| Crystal | System | Theory | Remark | ⁸⁷Sr Fermi contact constant a [MHz] | Axial part (A∥ − A_iso)/2 of the ⁸⁷Sr hyperfine interaction [MHz] |
|---|---|---|---|---|---|
| tetragonal SrTiO3 | Cu(Ti), charge -1, spin 1, about C1 symmetry, nucleus: Sr with 12 O at 2.67 to 2.87 Å, 3.34 Å from the atom with the most spin, mean of 6 alike | r2SCAN on HSE06 geometries | some of the distortion may be the host's own; the isotropic part lacks core polarization | 0.85 | -0.04 |